First-principles data

GeSi3 (Cmcm); PET-OMat-S (machine-learned potential); elastic Debye temperature: 511.6 K
In3BN4 (Cmc21); DFT (PBE); elastic Debye temperature: 443.0 K